Q: What does r²SCAN give for a $\mathrm{Ga_{i}}$ center in GaAs (charge +1) (remark: such values missed their lab check, which had only other elements; one k-point can split like atoms by about 0.3 eV)?
A: The initial-state shift in Ga 2p core-electron binding energy (ΔCEBE) from its perfect-crystal value, for a single atom 0.0 Å from the defect center is -0.29 eV, the initial-state chemical shift of the Ga 2p binding energy with respect to the defect-free host, averaged over 4 atoms located 2.6 Å from the center of the defect is 0.46 eV and the initial-state chemical shift of the Ga 2p binding energy with respect to the defect-free host, averaged over 5 atoms located 4.7 Å from the center of the defect is 0.21 eV.

Task: estimate the r²SCAN result for $\mathrm{Mg_{Zn}}$-$\mathrm{Ga_{Zn}}$ in ZnGaInO$_{4}$ (P2/m) (Ga and Zn ordered in rows, charge +1) (remark: such values missed their lab check, which had only other elements).
Answer: initial-state shift in Ga 2p core-electron binding energy (ΔCEBE) from its perfect-crystal value, for a single atom 1.7 Å from the defect center 0.61 eV, initial-state shift in Ga 2p core-electron binding energy (ΔCEBE) from its perfect-crystal value, for a single atom 2.8 Å from the defect center 0.56 eV, initial-state Zn 2p ΔBE referenced to the defect-free host (1 atom, distance to defect center 3.6 Å, algebraic minimum over 2 nonequivalent sites at that distance) 0.36 eV, Zn 2p BE shift vs. defect-free bulk in the initial-state approximation (single atom 3.6 Å from the defect centre, higher-valued of 2 environments at this distance) 0.47 eV, initial-state Ga 2p ΔBE referenced to the defect-free host (1 atom, distance to defect center 4.3 Å, algebraic minimum over 2 nonequivalent sites at that distance) 0.29 eV and Ga 2p BE shift vs. defect-free bulk in the initial-state approximation (single atom 4.3 Å from the defect centre, higher-valued of 2 environments at this distance) 0.50 eV

Q: What does r²SCAN give for a $\mathrm{V_{O}}$ center in β-Ga$_{2}$O$_{3}$ (charge +2, on the Ga site with 4 O at 1.84 to 1.87 Å and the O site with 4 Ga at 1.87 to 2.08 Å) (remark: such values missed their lab check, which had only other elements)?
A: The initial-state shift in Ga 2p core-electron binding energy (ΔCEBE) from its perfect-crystal value, for a single atom 1.3 Å from the defect center is 0.94 eV, the initial-state shift in Ga 2p core-electron binding energy (ΔCEBE) from its perfect-crystal value, for a single atom 3.3 Å from the defect center is 1.04 eV, the initial-state chemical shift of the Ga 2p binding energy with respect to the defect-free host, averaged over 2 atoms located 3.4 Å from the center of the defect is 1.04 eV and the initial-state shift in Ga 2p core-electron binding energy (ΔCEBE) from its perfect-crystal value, for a single atom 4.1 Å from the defect center is 0.93 eV.

Q: What does r²SCAN give for $\mathrm{F_{i}}$-$\mathrm{Ge_{Ga}}$ in GaN (charge 0) (remark: such values missed their lab check, which had only other elements)?
A: The initial-state chemical shift of the Ga 2p binding energy with respect to the defect-free host, averaged over 2 atoms located 2.5 Å from the center of the defect is -0.04 eV, the initial-state chemical shift of the Ga 2p binding energy with respect to the defect-free host, averaged over 2 atoms located 2.7 Å from the center of the defect is 0.14 eV, the initial-state chemical shift of the Ga 2p binding energy with respect to the defect-free host, averaged over 2 atoms located 3.4 Å from the center of the defect is 0.04 eV, the initial-state shift in Ga 2p core-electron binding energy (ΔCEBE) from its perfect-crystal value, for a single atom 3.5 Å from the defect center is -0.03 eV, the initial-state shift in Ga 2p core-electron binding energy (ΔCEBE) from its perfect-crystal value, for a single atom 4.0 Å from the defect center is 0.16 eV and the initial-state chemical shift of the Ga 2p binding energy with respect to the defect-free host, averaged over 2 atoms located 4.8 Å from the center of the defect is -0.21 eV.

Q: What does r²SCAN give for a $\mathrm{Sb_{Ga}}$ center in CuAu-type GaInAs$_{2}$ (In and Ga in alternate (001) planes (the real alloy is mostly random), charge +2) (remark: such values missed their lab check, which had only other elements; one k-point can split like atoms by about 0.3 eV)?
A: The initial-state chemical shift of the Ga 2p binding energy with respect to the defect-free host, averaged over 4 atoms located 4.2 Å from the center of the defect is 0.48 eV, the initial-state chemical shift of the In 3d binding energy with respect to the defect-free host, averaged over 4 atoms located 4.2 Å from the center of the defect is 0.48 eV and the initial-state chemical shift of the In 3d binding energy with respect to the defect-free host, averaged over 3 atoms located 4.3 Å from the center of the defect is 0.48 eV.